{"formula": "rutile SnO2", "sg": "#136", "case": "Sn-site Pt, 1 of 8 replaced", "xc": "PBEsol", "substitution energy [eV]": 3.74}
{"formula": "InAlTe3", "sg": "#160", "xc": "rVV10", "energy of formation [eV/atom]": -0.26}
{"formula": "MgTa3B8", "sg": "#191", "case": "Mg-site Ag, 1 of 4 replaced", "xc": "r2SCAN", "density of states within about 0.4 eV of the Fermi level [states/eV per atom]": 0.242}
{"formula": "MgY2AlN", "sg": "#123", "case": "neutral Mg-on-Al antisite defect, 40-atom host supercell, chemical potentials taken from the elemental phases", "xc": "HSE06", "remark": "doubtful: it includes the strain energy of another functional's geometry", "defect formation energy [eV]": 1.32}
{"formula": "Fe5Si", "sg": "#164", "case": "(10-10) surface, 13.6 Å thin film", "xc": "PBEsol", "density of states within about 0.2 eV of the Fermi level [states/eV per atom]": 0.879, "spin polarisation near the Fermi level [%]": -18.94, "largest spin moment on one atom [μB]": 2.602}
{"formula": "HfPd14Ag", "sg": "#123", "xc": "HSE06", "density of states within about 0.4 eV of the Fermi level [states/eV per atom]": 0.729}
{"formula": "Al2In4PAs5", "sg": "#1", "xc": "HSE06", "mean distance from Al to its 4 nearest neighbours [Å]": 2.460}
{"formula": "RbHg2InTe4", "sg": "#23", "case": "neutral Hg-on-In antisite defect, supercell of 32 atoms", "xc": "LDA", "remark": "doubtful: the moment doesn't fit the electron count, so bands are partly filled on this k-mesh", "net spin moment of the cell [μB]": 0.899, "largest spin moment on one atom [μB]": 0.155}
{"formula": "Sc5SnTe5", "sg": "#12", "xc": "HSE06", "density of states within about 0.4 eV of the Fermi level [states/eV per atom]": 0.241}
{"formula": "Ru3RhPt", "sg": "#156", "case": "Pt-site Ga (next to 6 Pt, 3 Rh and 3 Ru), with 25% gallium", "xc": "r2SCAN", "lattice constant a [Å]": 2.726, "lattice constant c [Å]": 21.52, "mean distance from the doped site to its 12 nearest neighbours [Å]": 2.649, "change in volume per atom [%]": -0.515}
{"formula": "Mg4Pd2Ag3", "sg": "#164", "case": "(10-10) surface, 7.8 Å thin film", "xc": "AM05", "remark": "doubtful: it includes the strain energy of another functional's geometry", "surface energy [J/m2]": 1.37}
{"formula": "Nb3W2Mo4", "sg": "#164", "case": "(10-10) surface, 7.8 Å thin film", "xc": "r2SCAN", "density of states within about 0.2 eV of the Fermi level [states/eV per atom]": 0.843}
{"formula": "antifluorite Mg2Ge", "sg": "#225", "case": "Mg-site Rh, with 3.12% rhodium", "xc": "GAM", "remark": "doubtful: the moment doesn't fit the electron count, so bands are partly filled on this k-mesh", "calculated gap between filled and empty levels [eV]": 0.000}
{"formula": "Sc2MoGa5", "sg": "I4mm", "case": "Zr substituting for Sc, 1 in 8", "xc": "LDA", "density of states within about 0.4 eV of the Fermi level [states/eV per atom]": 0.439}
{"formula": "La3AuAg3", "sg": "#44", "xc": "r2SCAN", "energy of formation [eV/atom]": -0.42}
{"formula": "SrCuMnSe3", "sg": "#11", "xc": "SevenNet-l3i5 (machine-learned potential)", "remark": "without LO-TO splitting", "top optical phonon [cm-1]": 213}